DFT results

At the rev-vdW-DF2//r2SCAN+rVV10 level, the reaction S(g) → S(surface) on S-covered Ge(100) at 3.1 S atoms/nm², starting from the clean p(2×2) buckled-dimer surface (1.28 nm² cell) (remark: r2SCAN+rVV10 missed its lab check on metals; a rebuilt layer, which a real surface needn't reach) shows a mean energy change of the reaction on going from zero to this coverage of -4.12 eV.